Computed values

hybrid DFT (HSE06) predicts that V on Si's site in amorphous Si3N4 (mean over sites) (remark: this method failed its lab check in oxides; a learned potential made the glass) has a U_eff (q = 0) of 1.29 eV.